Within PET-OMat-S (machine-learned potential), orthorhombic ordered Mg0.6Zn0.4O (space group Immm) (at 4 GPa) is found to have a directionally averaged lattice thermal conductivity κL at 300 K of 10.61 W/(m·K) and a κl,avg (300 K, no isotope scattering) of 10.82 W/(m·K).
tetragonal CoSn2 (space group I4/mcm) (+1.5% uniaxial strain along [110]) was studied in DFT-HSE06, where its DOS within ~0.2 eV of EF equals 0.316 states/eV per atom, its strain energy equals 2.476 meV atom⁻¹ and its axial stress under uniaxial loading (tensile positive) equals 2.778 GPa.
In3GaS2Se4 (space group P1) was studied in DFT-r2SCAN, where its average volume per atom equals 27.8 Å^3/atom.
Within DFT-r2SCAN, monoclinic MgCdZnSe3 (space group Cm) is found to have a lattice parameter along the a axis of 7.229 Å, a length of lattice vector b of 4.176 Å, a unit-cell parameter c of 10.58 Å, a density of 4.687 g/cm³, a mean distance to the closest neighbouring atom of 2.531 Å and a mean nearest-neighbour (NN) distance of selenium for a coordination number of 4 of 2.565 Å.